ordered Ga<sub>0.5</sub>Al<sub>0.5</sub>N in Pm, no. 6, neutral nitrogen-site vacancy (V<sub>N</sub>) (site 3 of 8), 32-atom cell, from the pure elements by PBE+D3(BJ) (remark: doubtful: it includes the strain energy of another functional's geometry) -> defect formation enthalpy ΔH<sub>f</sub> 3.5 eV
WSiC2 in P3m1, neutral W-on-Si antisite (site 1 of 2), 32-atom cell, from the pure elements by vdW-DF-C09 (remark: doubtful: it includes the strain energy of another functional's geometry) -> defect formation enthalpy ΔH<sub>f</sub> 2.3 eV
Ga2PAs in R3m, neutral P-on-As antisite (site 1 of 2), 32-atom cell, from the pure elements by DFT-LDA (remark: doubtful: it includes the strain energy of another functional's geometry) -> defect formation enthalpy ΔH<sub>f</sub> -0.1 eV
ordered Mg<sub>0.375</sub>Zn<sub>0.625</sub>O in Imm2, no. 44, neutral oxygen-site vacancy (V<sub>O</sub>) (site 4 of 4), 32-atom cell, from the pure elements by GGA-PBE -> defect formation enthalpy ΔH<sub>f</sub> 4.1 eV
rutile tin dioxide, neutral tin-site vacancy (V<sub>Sn</sub>), 24-atom cell, Sn-rich by PET-OMat-S (machine-learned potential) -> defect formation enthalpy ΔH<sub>f</sub> 11.7 eV
HfGe<sub>2</sub>SiO<sub>8</sub> in Cmmm, no. 65, neutral germanium-site vacancy (V<sub>Ge</sub>), 24-atom cell, from the pure elements by SevenNet-l3i5 (machine-learned potential) -> defect formation enthalpy ΔH<sub>f</sub> 9.5 eV
WNbSi<sub>4</sub> in Cmmm, no. 65, neutral silicon-site vacancy (V<sub>Si</sub>) (next to 3 Nb, 5 Si and 2 W), 36-atom cell, from the pure elements by PET-OMat-S (machine-learned potential) -> defect formation enthalpy ΔH<sub>f</sub> 2.6 eV
tetragonal MnCuAs, neutral manganese-site vacancy (V<sub>Mn</sub>), 24-atom cell, from the pure elements by GGA-PBE -> defect formation enthalpy ΔH<sub>f</sub> -0.1 eV